Calculated properties

Compound & Symmetry & System & Functional & Closest F-Ti contact [angstrom] & Distance from F to the nearest ideal N lattice site (vacant) [angstrom] \\
\hline
Ti2N & P42/mnm & F trapped at a vacancy of N, F next to 6 Ti & DFT (r2SCAN) & 2.12 & 0.00 \\